Simulation summary

At the DFT-HSE06 level, MgFeRhPt(110) (space group No. 216) (4.3 Å thick layer) shows a work function of 4.25 eV. At the DFT-r2SCAN level, the (11-20) surface of Zr4AlC2Sb (space group P-6m2) (5.0 Å film) shows a work function of 3.67 eV.